First-principles data

tetragonal AlGeNa (P4/nmm), r2SCAN structure | PBEsol + Boltzmann transport with a constant relaxation time (remark: the same calculation in r2SCAN missed its lab check on Hall coefficients for a constant mean free path; so anisotropic that a polycrystal's value can lie far from the mean) | ordinary weak-field Hall coefficient at 295 K (negative if electron-like) (field along a): 58.4 ×10⁻¹⁰ m³/C | ordinary weak-field Hall coefficient at 295 K (negative if electron-like) (field along c): -5.09 ×10⁻¹⁰ m³/C | ordinary weak-field Hall coefficient at 295 K (negative if electron-like) (averaged over directions): 37.2 ×10⁻¹⁰ m³/C
orthorhombic NiSiY (Pnma), r2SCAN structure, axes b < a < c | r2SCAN + Boltzmann transport with a constant mean free path (remark: this method missed its lab check; so anisotropic that a polycrystal's value can lie far from the mean) | ordinary weak-field Hall coefficient at 295 K (negative if electron-like) (field along a): 4.73 ×10⁻¹⁰ m³/C | ordinary weak-field Hall coefficient at 295 K (negative if electron-like) (field along b): -1.48 ×10⁻¹⁰ m³/C | ordinary weak-field Hall coefficient at 295 K (negative if electron-like) (field along c): 3.07 ×10⁻¹⁰ m³/C | ordinary weak-field Hall coefficient at 295 K (negative if electron-like) (averaged over directions): 2.11 ×10⁻¹⁰ m³/C
MoSn2 (P6222), r2SCAN structure | PBEsol + Boltzmann transport with a constant mean free path (remark: the same calculation in r2SCAN missed its lab check; so anisotropic that a polycrystal's value can lie far from the mean) | ordinary weak-field Hall coefficient at 295 K (negative if electron-like) (field along a): 10.7 ×10⁻¹⁰ m³/C | ordinary weak-field Hall coefficient at 295 K (negative if electron-like) (field along c): -8.74 ×10⁻¹⁰ m³/C | ordinary weak-field Hall coefficient at 295 K (negative if electron-like) (averaged over directions): 4.21 ×10⁻¹⁰ m³/C
hexagonal dipalladium silicide | r2SCAN + Boltzmann transport with electron-phonon scattering (remark: this method missed its lab check on Hall coefficients for a constant mean free path; the phonons aren't converged) | ordinary weak-field Hall coefficient at 295 K (negative if electron-like) (field along a): 0.910 ×10⁻¹⁰ m³/C | ordinary weak-field Hall coefficient at 295 K (negative if electron-like) (field along c): -7.70 ×10⁻¹⁰ m³/C | ordinary weak-field Hall coefficient at 295 K (negative if electron-like) (averaged over directions): -1.96 ×10⁻¹⁰ m³/C | phonon-limited Hall mobility at 295 K (from the means over directions): 8.9 cm²/(V s)
AlCTa₂ MAX phase, r2SCAN structure | r2SCAN + Boltzmann transport with a constant relaxation time (remark: this method missed its lab check on Hall coefficients for a constant mean free path; so anisotropic that a polycrystal's value can lie far from the mean) | ordinary weak-field Hall coefficient at 295 K (negative if electron-like) (field along a): -4.26 ×10⁻¹⁰ m³/C | ordinary weak-field Hall coefficient at 295 K (negative if electron-like) (field along c): -0.426 ×10⁻¹⁰ m³/C | ordinary weak-field Hall coefficient at 295 K (negative if electron-like) (averaged over directions): -2.98 ×10⁻¹⁰ m³/C
hexagonal AgBiCa (P6₃/mmc), r2SCAN structure | HSE06 + Boltzmann transport with a constant relaxation time (remark: the same calculation in r2SCAN missed its lab check on Hall coefficients for a constant mean free path; without dispersion, so weakly bound layers or chains may lie too far apart; its Fermi surface is small, so slight doping could change this greatly; the mean Hall coefficient's sign depends on the scattering that is assumed; so anisotropic that a polycrystal's value can lie far from the mean) | ordinary weak-field Hall coefficient at 295 K (negative if electron-like) (field along a): -1090 ×10⁻¹⁰ m³/C | ordinary weak-field Hall coefficient at 295 K (negative if electron-like) (field along c): -4390 ×10⁻¹⁰ m³/C | ordinary weak-field Hall coefficient at 295 K (negative if electron-like) (averaged over directions): -2190 ×10⁻¹⁰ m³/C
hexagonal AuNa₂Sn₃ (P6₃/mmc), r2SCAN structure | r2SCAN + Boltzmann transport with a constant relaxation time (remark: this method missed its lab check on Hall coefficients for a constant mean free path; the mean Hall coefficient's sign depends on the scattering that is assumed) | ordinary weak-field Hall coefficient at 295 K (negative if electron-like) (field along a): 5.21 ×10⁻¹⁰ m³/C | ordinary weak-field Hall coefficient at 295 K (negative if electron-like) (field along c): 11.9 ×10⁻¹⁰ m³/C | ordinary weak-field Hall coefficient at 295 K (negative if electron-like) (averaged over directions): 7.44 ×10⁻¹⁰ m³/C
orthorhombic B₄ReY (Pbam), r2SCAN structure, axes c < a < b | PBEsol + Boltzmann transport with a constant mean free path (remark: the same calculation in r2SCAN missed its lab check; the mean Hall coefficient's sign depends on the scattering that is assumed) | ordinary weak-field Hall coefficient at 295 K (negative if electron-like) (field along a): -1.01 ×10⁻¹⁰ m³/C | ordinary weak-field Hall coefficient at 295 K (negative if electron-like) (field along b): -3.68 ×10⁻¹⁰ m³/C | ordinary weak-field Hall coefficient at 295 K (negative if electron-like) (field along c): -4.06 ×10⁻¹⁰ m³/C | ordinary weak-field Hall coefficient at 295 K (negative if electron-like) (averaged over directions): -2.92 ×10⁻¹⁰ m³/C
B2 RhAl (Pm-3m) | RPBE + Boltzmann transport with electron-phonon scattering (remark: the same calculation in r2SCAN missed its lab check on Hall coefficients for a constant mean free path) | ordinary weak-field Hall coefficient at 295 K (negative if electron-like): 2.28 ×10⁻¹⁰ m³/C | phonon-limited Hall mobility at 295 K: 47 cm²/(V s)
cubic CaSn₃ (Pm3̄m), r2SCAN structure | HSE06 + Boltzmann transport with a constant mean free path (remark: the same calculation in r2SCAN missed its lab check; the lattice has imaginary phonons at 295 K in one or more functionals) | ordinary weak-field Hall coefficient at 295 K (negative if electron-like): 3.83 ×10⁻¹⁰ m³/C
cubic Rh₃V (Pm3̄m), r2SCAN structure | r2SCAN+SOC + Boltzmann transport with a constant mean free path (remark: the same calculation in r2SCAN missed its lab check) | ordinary weak-field Hall coefficient at 295 K (negative if electron-like): 0.692 ×10⁻¹⁰ m³/C
RhGe4 (P3121), r2SCAN structure | LAK + Boltzmann transport with a constant mean free path (remark: the same calculation in r2SCAN missed its lab check; so anisotropic that a polycrystal's value can lie far from the mean) | ordinary weak-field Hall coefficient at 295 K (negative if electron-like) (field along a): 8.21 ×10⁻¹⁰ m³/C | ordinary weak-field Hall coefficient at 295 K (negative if electron-like) (field along c): 21.4 ×10⁻¹⁰ m³/C | ordinary weak-field Hall coefficient at 295 K (negative if electron-like) (averaged over directions): 12.6 ×10⁻¹⁰ m³/C
BaPt2Ga2 (P21/c), r2SCAN structure, axes b < c < a | PBEsol + Boltzmann transport with a constant relaxation time (remark: the same calculation in r2SCAN missed its lab check on Hall coefficients for a constant mean free path; a component's sign depends on the scattering that is assumed; so anisotropic that a polycrystal's value can lie far from the mean) | ordinary weak-field Hall coefficient at 295 K (negative if electron-like) (averaged over directions): 8.45 ×10⁻¹⁰ m³/C
LiCu2Si (Fm-3m), r2SCAN structure | r2SCAN + Boltzmann transport with a constant mean free path (remark: this method missed its lab check) | ordinary weak-field Hall coefficient at 295 K (negative if electron-like): 1.62 ×10⁻¹⁰ m³/C
NaPt3O4 (Pm-3n), r2SCAN structure | PBEsol + Boltzmann transport with a constant mean free path (remark: the same calculation in r2SCAN missed its lab check) | ordinary weak-field Hall coefficient at 295 K (negative if electron-like): -0.698 ×10⁻¹⁰ m³/C
orthorhombic GeNbPt (Pnma), r2SCAN structure, axes b < a < c | PBEsol + Boltzmann transport with a constant relaxation time (remark: the same calculation in r2SCAN missed its lab check on Hall coefficients for a constant mean free path) | ordinary weak-field Hall coefficient at 295 K (negative if electron-like) (field along a): -4.55 ×10⁻¹⁰ m³/C | ordinary weak-field Hall coefficient at 295 K (negative if electron-like) (field along b): -7.56 ×10⁻¹⁰ m³/C | ordinary weak-field Hall coefficient at 295 K (negative if electron-like) (field along c): -1.91 ×10⁻¹⁰ m³/C | ordinary weak-field Hall coefficient at 295 K (negative if electron-like) (averaged over directions): -4.67 ×10⁻¹⁰ m³/C